DFT results

Q: What does PET-OMat-S+D3(BJ) (machine-learned potential) give for rhombohedral Y2CS [R3m, #160]?
A: The formation energy is -1.37 eV/atom.

Task: estimate the r2SCAN meta-GGA result for A15 V3Ga [Pm-3n].
Answer: formation energy -0.22 eV/atom

Q: What does PET-OMat-S (machine-learned potential) give for TaAs [Pnma]?
A: The formation energy is -0.46 eV/atom.

Task: estimate the r2SCAN meta-GGA result for tetragonal BaPbTi2S6 [P4/mmm, #123] (1 + 1 superlattice).
Answer: formation energy -1.44 eV/atom

Q: What does r²SCAN+SOC give for Ti2Rh [C2/m] (remark: doubtful: it includes the strain energy of another functional's geometry)?
A: The formation energy is -0.54 eV/atom.

Task: estimate the WC result for orthorhombic Sr4CdInSi2 [Pmm2, #25] (1 + 1 superlattice) (remark: doubtful: it includes the strain energy of another functional's geometry).
Answer: formation energy -0.46 eV/atom

Q: What does SevenNet-0 (machine-learned potential) give for tetragonal Ta2V2GeSi [P4mm, #99]?
A: The formation energy is -0.51 eV/atom.

Q: What does RPA@r²SCAN give for tetragonal TaRhCu [I4mm, #107]?
A: The formation energy is -0.29 eV/atom.

Q: What does r2SCAN meta-GGA give for tetragonal Zr4CoIr [I422, #97]?
A: The formation energy is -0.47 eV/atom.

Q: What does SCAN give for cubic TaMo3 [Fm-3m, #225] (remark: doubtful: it includes the strain energy of another functional's geometry)?
A: The formation energy is -0.13 eV/atom.

Q: What does DFT-LDA give for CuAlBr4 [I-4] (remark: doubtful: it includes the strain energy of another functional's geometry)?
A: The formation energy is -1.07 eV/atom.

Q: What does r2SCAN meta-GGA give for CdHgAs4 [F222]?
A: The formation energy is -0.06 eV/atom.

Task: estimate the r2SCAN meta-GGA result for rhombohedral NbMoS4 [R-3m, #166] (1 + 1 superlattice) (remark: doubtful: it includes the strain energy of another functional's geometry).
Answer: formation energy -0.89 eV/atom

Task: estimate the GGA-PBEsol result for hexagonal Ti2ZnN [P63/mmc, #194].
Answer: formation energy -1.16 eV/atom

Task: estimate the PET-OMAD-S+D3(BJ) (machine-learned potential) result for ZnSiAsP [P-4] (2 + 2 superlattice).
Answer: formation energy -0.20 eV/atom

Q: What does SevenNet-0+D3(BJ) (machine-learned potential) give for monoclinic LaAuO2 [P2/c, #13]?
A: The formation energy is -2.19 eV/atom.

Q: What does r²SCAN-L give for hexagonal ScCu2Ga3 [P6/mmm, #191] (remark: doubtful: it includes the strain energy of another functional's geometry)?
A: The formation energy is -0.25 eV/atom.

Q: What does GGA-PBEsol give for tetragonal SrNiSnGe2 [I4mm, #107]?
A: The formation energy is -0.48 eV/atom.

Task: estimate the optB88-vdW result for Rb2Pt3Se2S2 [Fmm2] (1 + 1 superlattice).
Answer: formation energy -0.82 eV/atom

Q: What does SCAN give for trigonal YAgTe2 [P-3m1, #164] (remark: doubtful: it includes the strain energy of another functional's geometry)?
A: The formation energy is -1.01 eV/atom.

Task: estimate the r2SCAN meta-GGA result for delafossite CuInO2 [R-3m, #166].
Answer: formation energy -1.33 eV/atom

Task: estimate the r²SCAN+SOC result for cubic WV4Al [F-43m, #216].
Answer: formation energy 0.02 eV/atom

Q: What does GGA-PBEsol give for trigonal Hg5ZnSeSTe4 [P3m1, #156] (1 + 1 superlattice)?
A: The formation energy is -0.19 eV/atom.

Q: What does MS2 give for tetragonal BSiGeAs [P-4, #81] (2 + 2 superlattice) (remark: doubtful: it includes the strain energy of another functional's geometry)?
A: The formation energy is -0.01 eV/atom.

Task: estimate the PET-OMat-S (machine-learned potential) result for tetragonal ScCo2Al2 [I4/mmm, #139].
Answer: formation energy -0.29 eV/atom

Task: estimate the GGA-PBEsol result for CuIrAl4 [Pmmn] (2 + 2 superlattice).
Answer: formation energy -0.41 eV/atom

Q: What does GGA-PBEsol give for Fe2Co2PtNi [P6/mmm] (2 + 2 superlattice)?
A: The formation energy is 0.03 eV/atom.

Task: estimate the AM05 result for trigonal BaGaSnH [P3m1, #156] (remark: doubtful: it includes the strain energy of another functional's geometry).
Answer: formation energy -0.59 eV/atom

Task: estimate the WC result for hexagonal ZrVPt4Ga2 [P-6m2, #187] (1 + 1 superlattice) (remark: doubtful: it includes the strain energy of another functional's geometry).
Answer: formation energy -0.72 eV/atom

Task: estimate the r2SCAN meta-GGA result for orthorhombic Ba2CrWNi2As4 [C222, #21] (1 + 1 superlattice) (remark: doubtful: it includes the strain energy of another functional's geometry).
Answer: formation energy -0.70 eV/atom

Task: estimate the vdW-DF-C09 result for tetragonal NiPdAl [P4/nbm, #125] (2 + 2 superlattice) (remark: doubtful: it includes the strain energy of another functional's geometry).
Answer: formation energy -0.37 eV/atom

Q: What does r²SCAN+SOC give for Hf2ZnN [Cmcm] (remark: doubtful: it includes the strain energy of another functional's geometry)?
A: The formation energy is -1.09 eV/atom.